Simulation summary

PbSiP2 (P3m1), (0001) in-plane biaxial strain of +1.6%, no out-of-plane cell relaxation by PBE+D3(BJ) -> ΔE vs. the undeformed cell 5.052 meV atom⁻¹, half-trace of the in-plane stress tensor (compression negative) 1.971 GPa
corundum-type Ga2O3, (0001) in-plane biaxial strain of +2.4%, no out-of-plane cell relaxation by PET-OMat-S (machine-learned potential) -> ΔE vs. the undeformed cell 17.15 meV atom⁻¹, half-trace of the in-plane stress tensor (compression negative) 10.73 GPa